| formula | case | method | remark | result |
|---|---|---|---|---|
| α-cristobalite SiO2(101) with single silanols (one OH per surface Si) at 4.9 per nm² | reaction O-W(NtBu)2(NMe2)* + OH → O-W(NtBu)2(OH)* + NMe2 (ligand's substitution by a radical; following O-H* + W(NtBu)2(NMe2)2 → O-W(NtBu)2(NMe2)* + HNMe2; the grafted W is bonded to one O of the surface), 1.63 nm² slab cell | transition-state theory on ωB97M-V//r²SCAN+rVV10 | not checked against measurements; depends on whether the radical takes a hydrogen bond; the products lie above the transition state; the surface has already gained unpaired spins | log10 k_ads→TS (k in s⁻¹) at 100 °C 8.0; log10 k_ads→TS (k in s⁻¹) at 200 °C 9.2; log10 k_ads→TS (k in s⁻¹) at 300 °C 10.0; log10 k_ads→TS (k in s⁻¹) at 400 °C 10.5 |
| otherwise H-covered Ge(110) | reaction PH2* + H* → PH* + H2(g) (elimination from an adsorbed fragment; the group's H leaves with the other site's H) at two bonded surface atoms (Ge-PH2 and Ge-H), 1.36 nm² cell | transition-state theory on RPBE//r²SCAN+rVV10 | not checked against measurements | log k (base 10, s⁻¹), 300 °C -1.3; log k (base 10, s⁻¹), 400 °C 1.0; log k (base 10, s⁻¹), 500 °C 2.7 |
| Si3N4 (amorphous, surface NH2: 4.3 nm⁻², surface NH: 4.3 nm⁻²) | etch step (*N)3Si(OH) + H2O(g) + H2O(g) → (*N)2Si(OH)2 + *NH + H2O(g) (H2O breaking the Si-N back bond, with a second H2O as the proton's relay), Si center, neighbors before reaction O (1.65 Å), N (1.74 Å), N (1.75 Å) and N (1.77 Å), scission of the 1.75 Å bond, 1.16 nm² cell | transition-state theory on HSE06-D3(BJ)//r²SCAN+rVV10 | r2SCAN+rVV10 missed its lab check on barriers; a lower path may exist; its edge-sharing tetrahedra may be unusually reactive; one patch of a glass that a learned potential made; one site of one small amorphous model; the surface is metastable, as it has a lower form | log10 of the elementary-step rate constant in s⁻¹ from the adsorbed state at T = 25 °C -38.2; log10 of the elementary-step rate constant in s⁻¹ from the adsorbed state at T = 250 °C -17.3; log10 of the elementary-step rate constant in s⁻¹ from the adsorbed state at T = 600 °C -6.3 |